formula	space group	system	theory	result
CsCl-type ZrZn	-	-	r²SCAN, from the Fermi surface	average plasma frequency ω_p 1.90 eV
orthorhombic ZrWMo2O8	Cmc21, No. 36	-	HSE06 hybrid DFT	V/N 12.1 Å³ per atom
ZnGa2SiN4	I-42m	temperature: 300, grain: 20	r2SCAN meta-GGA	lattice thermal conductivity along [001] at 300 K obtained by solving the BTE with r2SCAN force constants 73.66 W/m-K
tetragonal Zr2Nb3In	P4/mmm, No. 123	-	r2SCAN meta-GGA	net magnetization 0.00 μB/atom
trigonal V3C8O6	P-31m, No. 162	-	DFT (PBEsol)	V/N 10.8 Å³ per atom
orthorhombic RbInBr2	Pnma, No. 62	-	r²SCAN+rVV10	V/N 36.5 Å³ per atom
K2CdSn	Cmcm	-	r2SCAN meta-GGA	E_form -0.29 eV per atom
orthorhombic PtIrTeSe3	Pnma, No. 62	-	r2SCAN meta-GGA	E_form -0.41 eV per atom
tetragonal Hf2Pt2InSb	P-4m2, No. 115	-	DFT (PBEsol)	mass per unit volume 12.98 g/cm^3; energy above the convex hull of competing phases 12 meV per atom
orthorhombic BeCo2O4	Imma, No. 74	-	DD-r²SCANH	difference between the lowest direct and fundamental band gaps (E_dir − E_g) in DD-r2SCANH 0.19 eV
monoclinic TiO	-	-	r²SCAN+U with the gap of HSE06, with independent particles	365 nm k value of the film 1.51; refractive index n of the film at 365 nm 1.75
tetragonal B2BiAs	P-4m2, No. 115	-	r²SCAN+rVV10	elastic shear modulus 92 GPa; elastic modulus (E) 215 GPa